DFT results

| Compound | Method | Remark | log10(kf/s⁻¹) at 200 °C | log10(kf/s⁻¹) at 300 °C | log10(kf/s⁻¹) at 400 °C | Base-10 logarithm of the per-site reverse rate constant in s⁻¹ at 300 °C and unit coverages |
|---|---|---|---|---|---|---|
| the reaction Cu(CH3N(CH3)CH2C(CH3)O)* → Cu* + CH3N(CH3)CH2C(CH3)O* on Al/Cu-terminated θ-CuAl2(101) | harmonic transition-state theory on rev-vdW-DF2 | this method missed its lab check on barriers; the saddle has no imaginary mode on a rigid slab; the barrier may be too low, as DFT didn't follow the whole path; an earlier saddle may be higher | 7.3 | 8.2 | 8.9 | 6.1 |